Simulation summary

Q: What does HSE06 hybrid DFT give for the neutral silver vacancy (site 1 of 2) in Ag2CuAlSe4 (space group I-4) (32-atom cell, chemical potentials of the pure elements) (remark: doubtful: it includes the strain energy of another functional's geometry)?
A: The E_f is 1.66 eV.

Task: estimate the HISS result for a neutral cobalt-on-boron antisite in Ti3Co5B2 (space group P4/mbm) (40-atom supercell).
Answer: electronic density of states near the Fermi level (within about 0.4 eV) 0.234 states/eV per atom